Formula & Space group & Theory & Result \\
\hline
(20$\bar{1}$)-oriented S$_2$Ta$_3$Te$_4$ surface & C2/m & r²SCAN+D4 & vacuum work function 4.72 eV \\
CaNbB4 & P6/mmm & r2SCAN & mean atomic volume 10.4 Å3/atom \\